Crystal  System  Method  Remark  Ground-state Bader charge of Co [e]  QTAIM charge of Co in the presence of the core hole, including the hole's charge [e]  Ground-state spin moment localized on Co [μ_B]  m_spin at the Co site (core hole present) [μ_B]
clean Co(0001)  surface Co atom (bonded to 9 Co, and to Cl and Al of the adsorbate; level with the adsorbate-free surface's top heavy atom) beside intact adsorbed AlMe2Cl, θ = 1.19 nm⁻²  r2SCAN on r2SCAN+rVV10 geometries  partly dissociated, with a bond stretched by over 18%; at best metastable, as a reacted form is lower  -0.08  -0.13  1.73  0.45